First-principles data

wurtzite GaN (space group P63mc), Co on Ga's site, charge -1, spin 3/2, about C3v symmetry, nucleus: Ga with 4 N at 1.94 to 1.95 Å, 5.17 Å from the atom with the most spin; r2SCAN on HSE06 geometries (remark: the isotropic part lacks core polarization; in a test radical the isotropic part was over 25% off the all-electron value); A_iso(⁶⁹Ga): 1.18 MHz; anisotropic part (A∥ − a_iso)/2 of the ⁶⁹Ga hyperfine interaction: 0.21 MHz